strontium-doped ZrO2 in the polar Pca2_1 phase, Sr on 3.12% of cation sites with compensating V_O on 1.56% of O sites, (001) film with εxx = εyy = -1% in the film plane, one Zr31SrO63 SQS supercell, all polar units switched together via the tetragonal phase | PBEsol (remark: the same calculation in r2SCAN+rVV10 missed its lab check; real films switch at far lower fields) | intrinsic switching field from the maximum slope of the energy path, forward 8.1 MV/cm | intrinsic Ec from the steepest slope of the path (backward) 4.4 MV/cm
strontium-doped Hf0.5Zr0.5O2 in the polar Pca2_1 phase, Sr on 3.12% of cation sites with compensating V_O on 1.56% of O sites, zero pressure, single Zr16Hf15SrO63 SQS realization, uniform (no nucleation or domain walls) switching via Pbcm with through-plane O displacement past the cations | PBEsol (remark: the same calculation in r2SCAN+rVV10 missed its lab check; real films switch at far lower fields) | intrinsic switching field from the maximum slope of the energy path, forward 16.9 MV/cm | intrinsic Ec from the steepest slope of the path (backward) 17.3 MV/cm
polar orthorhombic (Pca21) ZrO2 with Sc on 6.25% of the cation sites and compensating vacancies on 1.56% of the O sites, (001) film at 0% biaxial strain, one quasi-random Zr30Sc2O63 cell, uniform polarization reversal through the tetragonal structure | LDA (remark: the same calculation in r2SCAN+rVV10 missed its lab check; real films switch at far lower fields) | intrinsic switching field from the maximum slope of the energy path, forward 8.4 MV/cm | intrinsic Ec from the steepest slope of the path (backward) 7.9 MV/cm
wurtzite AlN with Ca on 12.5% of the cation sites and Si on 12.5% of the cation sites, stress-free, one quasi-random Al36Ca6Si6N48 cell, uniform polarization reversal through the layered hexagonal structure | r²SCAN (remark: the same calculation in r2SCAN+rVV10 missed its lab check; real films switch at far lower fields) | intrinsic switching field from the maximum slope of the energy path, forward 36.5 MV/cm | intrinsic Ec from the steepest slope of the path (backward) 35.4 MV/cm
polar orthorhombic (Pca21) HfO2 with Si on 6.25% of the cation sites and uncompensated vacancies on 1.56% of the O sites, stress-free, one quasi-random Hf30Si2O63 cell, uniform polarization reversal with the polar and spacer layers swapping roles | r²SCAN (remark: the same calculation in r2SCAN+rVV10 missed its lab check; another path to the same state is lower; real films switch at far lower fields) | intrinsic switching field from the maximum slope of the energy path, forward 9.6 MV/cm | intrinsic Ec from the steepest slope of the path (backward) 5.8 MV/cm
Mg-doped wurtzite ZnO with Mg on 50% of cation sites, Zn24Mg24O48 SQS (one configuration), (0001) film strained biaxially by +2%, homogeneous +P to -P or reverse switching through the layered hexagonal structure | PBEsol (remark: the same calculation in r2SCAN+rVV10 missed its lab check; real films switch at far lower fields) | intrinsic switching field from the maximum slope of the energy path, forward 10.8 MV/cm | intrinsic Ec from the steepest slope of the path (backward) 10.9 MV/cm
aluminum-doped Hf0.5Zr0.5O2 in the polar Pca2_1 phase, Al on 6.25% of cation sites with compensating V_O on 1.56% of O sites, (001) film with εxx = εyy = -1% in the film plane, one Hf15Zr15Al2O63 SQS supercell, all polar units switched together via the tetragonal phase | LDA (remark: the same calculation in r2SCAN+rVV10 missed its lab check; the tetragonal structure is distorted; real films switch at far lower fields) | intrinsic switching field from the maximum slope of the energy path, forward 9.4 MV/cm | intrinsic Ec from the steepest slope of the path (backward) 5.6 MV/cm
polar orthorhombic (Pca21) Hf0.5Zr0.5O2 with Ge on 6.25% of the cation sites and uncompensated vacancies on 1.56% of the O sites, stress-free, one quasi-random Hf15Zr15Ge2O63 cell, uniform polarization reversal through the tetragonal structure | PBEsol (remark: the same calculation in r2SCAN+rVV10 missed its lab check; the tetragonal structure is distorted; real films switch at far lower fields) | intrinsic switching field from the maximum slope of the energy path, forward 11.8 MV/cm | intrinsic Ec from the steepest slope of the path (backward) 7.3 MV/cm
polar orthorhombic (Pca21) Hf0.5Zr0.5O2 with Cr on 6.25% of the cation sites and compensating vacancies on 1.56% of the O sites, stress-free, one quasi-random Hf15Zr15Cr2O63 cell, uniform polarization reversal through the tetragonal structure | LDA (remark: the same calculation in r2SCAN+rVV10 missed its lab check; the tetragonal structure is distorted; real films switch at far lower fields) | intrinsic switching field from the maximum slope of the energy path, forward 13.6 MV/cm | intrinsic Ec from the steepest slope of the path (backward) 30.7 MV/cm
yttrium-doped Hf0.5Zr0.5O2 in the polar Pca2_1 phase, Y on 6.25% of cation sites with compensating V_O on 1.56% of O sites, no applied stress, one quasirandom Hf15Zr15Y2O63 supercell, single-domain homogeneous reversal by way of the T phase (P4_2/nmc) | LDA (remark: the same calculation in r2SCAN+rVV10 missed its lab check; real films switch at far lower fields) | intrinsic switching field from the maximum slope of the energy path, forward 9.5 MV/cm | intrinsic Ec from the steepest slope of the path (backward) 8.0 MV/cm
polar orthorhombic (Pca21) HfO2, coherent (nucleation-free) switching with polar-spacer role reversal, (011) film, -1% biaxial strain | r²SCAN (remark: the same calculation in r2SCAN+rVV10 missed its lab check; real films switch at far lower fields) | intrinsic switching field from the maximum slope of the energy path, forward 18.8 MV/cm | intrinsic Ec from the steepest slope of the path (backward) 18.6 MV/cm
polar orthorhombic (Pca21) HfO2 with Ce on 6.25% of the cation sites, (111) film at +3% biaxial strain, one quasi-random Hf30Ce2O64 cell, uniform polarization reversal with the polar and spacer layers swapping roles | LDA (remark: the same calculation in r2SCAN+rVV10 missed its lab check; real films switch at far lower fields) | intrinsic switching field from the maximum slope of the energy path, forward 15.6 MV/cm | intrinsic Ec from the steepest slope of the path (backward) 15.6 MV/cm
aluminum-doped HfO2 in the polar Pca2_1 phase, Al on 6.25% of cation sites with compensating V_O on 1.56% of O sites, (111) film with εxx = εyy = 0% in the film plane, one Hf30Al2O63 SQS supercell, all polar units switched together via the tetragonal phase | r²SCAN (remark: the same calculation in r2SCAN+rVV10 missed its lab check; the tetragonal structure is distorted; real films switch at far lower fields) | intrinsic switching field from the maximum slope of the energy path, forward 10.9 MV/cm | intrinsic Ec from the steepest slope of the path (backward) 6.1 MV/cm
ZrO2 (polar orthorhombic, No. 29) doped with La and Ta on 6.25% and 6.25% of the cation sites respectively, stress-free cell, one SQS of composition Zr28La2Ta2O64, uniform +P to -P reversal, polar ↔ spacer layers | LDA (remark: the same calculation in r2SCAN+rVV10 missed its lab check; real films switch at far lower fields) | intrinsic switching field from the maximum slope of the energy path, forward 7.8 MV/cm | intrinsic Ec from the steepest slope of the path (backward) 9.0 MV/cm
Sc-doped wurtzite AlN with Sc on 12.5% of cation sites, unstressed, one Al42Sc6N48 SQS, uniform polarity inversion across the flat-layer hexagonal state | r²SCAN (remark: the same calculation in r2SCAN+rVV10 missed its lab check; real films switch at far lower fields) | intrinsic switching field from the maximum slope of the energy path, forward 24.7 MV/cm | intrinsic Ec from the steepest slope of the path (backward) 24.5 MV/cm
samarium-doped HfO2 in the polar Pca2_1 phase, Sm on 12.5% of cation sites with compensating V_O on 3.12% of O sites, stress-free cell, one SQS of composition Hf28Sm4O62, uniform +P to -P reversal, polar ↔ spacer layers | PBEsol (remark: the same calculation in r2SCAN+rVV10 missed its lab check; real films switch at far lower fields) | intrinsic switching field from the maximum slope of the energy path, forward 9.3 MV/cm | intrinsic Ec from the steepest slope of the path (backward) 1.3 MV/cm
Ga-doped wurtzite Al0.75Sc0.25N with Ga on 16.7% of cation sites, Al28Sc12Ga8N48 SQS (one configuration), (0001) film strained biaxially by -2%, homogeneous +P to -P or reverse switching through the layered hexagonal structure | r²SCAN+rVV10 (remark: this method missed its lab check; real films switch at far lower fields) | intrinsic switching field from the maximum slope of the energy path, forward 37.5 MV/cm | intrinsic Ec from the steepest slope of the path (backward) 37.5 MV/cm
wurtzite GaN with La on 8.33% of the cation sites, (0001) film at +1% biaxial strain, one quasi-random Ga44La4N48 cell, uniform polarization reversal through the layered hexagonal structure | r²SCAN (remark: the same calculation in r2SCAN+rVV10 missed its lab check; real films switch at far lower fields) | intrinsic switching field from the maximum slope of the energy path, forward 38.2 MV/cm | intrinsic Ec from the steepest slope of the path (backward) 37.8 MV/cm
B-doped wurtzite AlN with B on 8.33% of cation sites, Al44B4N48 SQS (one configuration), (0001) film strained biaxially by -1%, homogeneous +P to -P or reverse switching through the layered hexagonal structure | r²SCAN (remark: the same calculation in r2SCAN+rVV10 missed its lab check; real films switch at far lower fields) | intrinsic switching field from the maximum slope of the energy path, forward 40.9 MV/cm | intrinsic Ec from the steepest slope of the path (backward) 41.1 MV/cm
wurtzite GaN with Mg on 6.25% of the cation sites and compensating vacancies on 2.08% of the N sites, stress-free, one quasi-random Ga45Mg3N47 cell, uniform polarization reversal through the layered hexagonal structure | r²SCAN (remark: the same calculation in r2SCAN+rVV10 missed its lab check; real films switch at far lower fields) | intrinsic switching field from the maximum slope of the energy path, forward 41.5 MV/cm | intrinsic Ec from the steepest slope of the path (backward) 42.9 MV/cm
polar orthorhombic (Pca21) Hf0.5Zr0.5O2 with C on 3.12% of the cation sites, stress-free, one quasi-random Zr16Hf15CO64 cell, uniform polarization reversal with the polar and spacer layers swapping roles | r²SCAN (remark: the same calculation in r2SCAN+rVV10 missed its lab check; real films switch at far lower fields) | intrinsic switching field from the maximum slope of the energy path, forward 13.0 MV/cm | intrinsic Ec from the steepest slope of the path (backward) 7.7 MV/cm
polar orthorhombic (Pca21) HfO2 with Sc on 12.5% of the cation sites and F on 6.25% of the anion sites, stress-free, one quasi-random Hf28Sc4O60F4 cell, uniform polarization reversal with oxygen crossing the cation planes, through Pbcm | r²SCAN+rVV10 (remark: this method missed its lab check; real films switch at far lower fields) | intrinsic switching field from the maximum slope of the energy path, forward 16.2 MV/cm | intrinsic Ec from the steepest slope of the path (backward) 16.3 MV/cm
chromium-doped ZrO2 in the polar Pca2_1 phase, Cr on 12.5% of cation sites with compensating V_O on 3.12% of O sites, stress-free cell, one SQS of composition Zr28Cr4O62, uniform +P to -P reversal, polar ↔ spacer layers | r²SCAN (remark: the same calculation in r2SCAN+rVV10 missed its lab check; real films switch at far lower fields) | intrinsic switching field from the maximum slope of the energy path, forward 12.0 MV/cm | intrinsic Ec from the steepest slope of the path (backward) 16.4 MV/cm
ZrO2 (polar orthorhombic, No. 29) doped with Y on 3.12% of cation sites and F on 1.56% of anion sites, stress-free cell, one SQS of composition Zr31YO63F, uniform +P to -P reversal, polar ↔ spacer layers | PBEsol (remark: the same calculation in r2SCAN+rVV10 missed its lab check; real films switch at far lower fields) | intrinsic switching field from the maximum slope of the energy path, forward 10.5 MV/cm | intrinsic Ec from the steepest slope of the path (backward) 8.7 MV/cm
Pca2_1 ZrO2:(Gd,Ti) with 6.25% Gd and 3.12% Ti on the cation sublattice and 1.56% charge-compensating V_O on the O sublattice, zero pressure, single Zr29Gd2TiO63 SQS realization, uniform (no nucleation or domain walls) switching via Pbcm with through-plane O displacement past the cations | r²SCAN+rVV10 (remark: this method missed its lab check; real films switch at far lower fields) | intrinsic switching field from the maximum slope of the energy path, forward 13.3 MV/cm | intrinsic Ec from the steepest slope of the path (backward) 14.3 MV/cm
polar orthorhombic (Pca21) HfO2 with Y on 12.5% of the cation sites and compensating vacancies on 3.12% of the O sites, stress-free, one quasi-random Hf28Y4O62 cell, uniform polarization reversal through the tetragonal structure | PBEsol (remark: the same calculation in r2SCAN+rVV10 missed its lab check; real films switch at far lower fields) | intrinsic switching field from the maximum slope of the energy path, forward 8.8 MV/cm | intrinsic Ec from the steepest slope of the path (backward) 3.0 MV/cm
magnesium-doped ZrO2 in the polar Pca2_1 phase, Mg on 3.12% of cation sites with compensating V_O on 1.56% of O sites, (111) film with εxx = εyy = -1% in the film plane, one Zr31MgO63 SQS supercell, all polar units switched together via the tetragonal phase | LDA (remark: the same calculation in r2SCAN+rVV10 missed its lab check; real films switch at far lower fields) | intrinsic switching field from the maximum slope of the energy path, forward 8.4 MV/cm | intrinsic Ec from the steepest slope of the path (backward) 8.1 MV/cm
polar orthorhombic (Pca21) ZrO2 with La on 3.12% of the cation sites and Ta on 3.12% of the cation sites, stress-free, one quasi-random Zr30LaTaO64 cell, uniform polarization reversal with the polar and spacer layers swapping roles | r²SCAN+rVV10 (remark: this method missed its lab check; the saddle didn't fully converge; another path to the same state is lower; real films switch at far lower fields) | intrinsic switching field from the maximum slope of the energy path, forward 13.5 MV/cm | intrinsic Ec from the steepest slope of the path (backward) 13.6 MV/cm
Zn-Zr co-doped wurtzite GaN with 8.33% Zn and 8.33% Zr on the cation sites, unstressed, one Ga40Zn4Zr4N48 SQS, uniform polarity inversion across the flat-layer hexagonal state | r²SCAN (remark: the same calculation in r2SCAN+rVV10 missed its lab check; real films switch at far lower fields) | intrinsic switching field from the maximum slope of the energy path, forward 30.6 MV/cm | intrinsic Ec from the steepest slope of the path (backward) 29.7 MV/cm
Mg-doped wurtzite ZnO with Mg on 16.7% of cation sites, Zn40Mg8O48 SQS (one configuration), (0001) film strained biaxially by +3%, homogeneous +P to -P or reverse switching through the layered hexagonal structure | PBEsol (remark: the same calculation in r2SCAN+rVV10 missed its lab check; real films switch at far lower fields) | intrinsic switching field from the maximum slope of the energy path, forward 12.8 MV/cm | intrinsic Ec from the steepest slope of the path (backward) 12.8 MV/cm
polar orthorhombic HfO2 (space group 29) with a cation-site Si fraction of 6.25%, (001) epitaxial film, biaxial strain of -1%, alloy modelled by one Hf30Si2O64 SQS, spatially uniform switching by oxygen transit through the metal planes, via Pbcm | PBEsol (remark: the same calculation in r2SCAN+rVV10 missed its lab check; real films switch at far lower fields) | intrinsic switching field from the maximum slope of the energy path, forward 19.3 MV/cm | intrinsic Ec from the steepest slope of the path (backward) 19.1 MV/cm
wurtzite GaN with Sc on 41.7% of the cation sites, with the dopants filling adjacent basal planes in turn, stress-free, Ga28Sc20N48 cell, uniform polarization reversal through the layered hexagonal structure | r²SCAN (remark: the same calculation in r2SCAN+rVV10 missed its lab check; real films switch at far lower fields) | intrinsic switching field from the maximum slope of the energy path, forward 22.8 MV/cm | intrinsic Ec from the steepest slope of the path (backward) 19.6 MV/cm